Task: estimate the r2SCAN+rVV10 result for γ-GeTe (biaxially strained by +3% in the (001) plane).
Answer: longest Te–neighbour distance in the first coordination sphere 3.428 Å and lattice strain perpendicular to the (001) planes -1.100 %

Q: What does r²SCAN give for BiIn2LaTe4 (space group P2/m) (biaxially strained by +3.6% in the (001) plane)?
A: The longest Te–neighbour distance in the first coordination sphere is 3.434 Å and the lattice strain perpendicular to the (001) planes is -4.230 %.

Q: What does r²SCAN give for Al2CdSeTe3 (space group P1)?
A: The longest Te–neighbour distance in the first coordination sphere is 2.842 Å.

Task: estimate the r2SCAN+D3(BJ) result for PtHf2Se3STe2 (space group Cm) (biaxially strained by +1% in the (001) plane).
Answer: longest Te–neighbour distance in the first coordination sphere 2.934 Å and lattice strain perpendicular to the (001) planes -0.673 %

Q: What does r²SCAN give for Cd2Hg2SeS2Te (space group Pm) (+2% uniaxial strain along [010])?
A: The longest Te–neighbour distance in the first coordination sphere is 2.844 Å and the average strain perpendicular to the loading direction is -0.743 %.

Q: What does r²SCAN give for AlScCs2Te4 (space group C2) (biaxially strained by +3% in the (001) plane)?
A: The longest Te–neighbour distance in the first coordination sphere is 2.777 Å and the lattice strain perpendicular to the (001) planes is -0.949 %.

Q: What does r²SCAN give for Zn2CdTe3 (space group Cc) (biaxially strained by -0.75% in the (001) plane)?
A: The longest Te–neighbour distance in the first coordination sphere is 2.817 Å and the lattice strain perpendicular to the (001) planes is 0.498 %.

Q: What does HSE give for CaZr2TeO8 (space group Cmmm) (+3% biaxial strain in the (001) plane)?
A: The longest Te–neighbour distance in the first coordination sphere is 2.002 Å and the lattice strain perpendicular to the (001) planes is -1.721 %.

Q: What does r²SCAN give for Ga2SeTe2 (space group Imm2) (pressure: 2 GPa)?
A: The longest Te–neighbour distance in the first coordination sphere is 2.647 Å and the (V − V0)/V0 is -6.262 %.

Q: What does r²SCAN give for In2Te (space group Cmcm) (biaxially strained by +2% in the (100) plane)?
A: The longest Te–neighbour distance in the first coordination sphere is 3.252 Å and the lattice strain perpendicular to the (100) planes is -1.193 %.

Q: What does r²SCAN give for SnIrTe (space group P2_1/c) (biaxially strained by -3% in the (001) plane)?
A: The longest Te–neighbour distance in the first coordination sphere is 2.874 Å and the lattice strain perpendicular to the (001) planes is 1.958 %.

Q: What does r2SCAN+D3(BJ) give for PtHf2Se3Te3 (space group Cm) (uniaxial strain ∥ [010]: -2%)?
A: The longest Te–neighbour distance in the first coordination sphere is 2.937 Å and the average strain perpendicular to the loading direction is 0.578 %.

Q: What does HSE give for ordered Cd0.75Zn0.25Te (space group Amm2) (uniaxial strain ∥ [100]: -1.5%)?
A: The longest Te–neighbour distance in the first coordination sphere is 2.853 Å and the average strain perpendicular to the loading direction is 0.462 %.

Q: What does HSE give for Sn2Pb2Se2TeS (space group Cm) (uniaxial strain ∥ [010]: +1.6%)?
A: The longest Te–neighbour distance in the first coordination sphere is 3.329 Å and the average strain perpendicular to the loading direction is -0.519 %.

Q: What does r2SCAN+rVV10 give for Si2Te (space group Cmcm) (at 8 GPa)?
A: The longest Te–neighbour distance in the first coordination sphere is 2.487 Å and the (V − V0)/V0 is -12.85 %.

Task: estimate the r²SCAN result for HgAg2GeS2Te2 (space group C2) (uniaxial strain ∥ [010]: -3%).
Answer: longest Te–neighbour distance in the first coordination sphere 2.835 Å and average strain perpendicular to the loading direction 1.242 %

Task: estimate the r²SCAN result for TlTeS (space group P1) (biaxially strained by +0.75% in the (001) plane).
Answer: longest Te–neighbour distance in the first coordination sphere 3.241 Å and lattice strain perpendicular to the (001) planes -0.828 %

Q: What does r2SCAN+D3(BJ) give for ordered HfS1.25Te0.75 (space group Pm) (uniaxial strain ∥ [100]: +1.6%)?
A: The longest Te–neighbour distance in the first coordination sphere is 2.907 Å and the average strain perpendicular to the loading direction is -0.284 %.

Task: estimate the r²SCAN result for CdMgSTe (space group Pmm2) (biaxially strained by -1.5% in the (001) plane).
Answer: longest Te–neighbour distance in the first coordination sphere 2.785 Å and lattice strain perpendicular to the (001) planes 2.183 %

Task: estimate the r²SCAN result for Hg2Zn3S2Te3 (space group Imm2) (+2% uniaxial strain along [100]).
Answer: longest Te–neighbour distance in the first coordination sphere 2.803 Å and average strain perpendicular to the loading direction -0.630 %